DFT results

According to DFT (r2SCAN), RuCo2Cu2Al5 (Amm2) has an enthalpy of formation of -0.48 eV per atom. At the DFT (LDA) level, an Au6In2Sn(010) slab (C2/m) (t_film = 8.0 Å) shows an electron work function of 4.93 eV. At the hybrid DFT (HSE06) level, an ordered Sc0.75In0.25N(001) slab (Pmmn) (t_film = 12.7 Å) (remark: doubtful: it includes the strain energy of another functional's geometry) shows a γ_surf of 1.96 J m-2. According to DFT-PBEsol, Nb5Pd4Au (P4/mmm) has a mean atomic volume of 16.0 A^3/atom.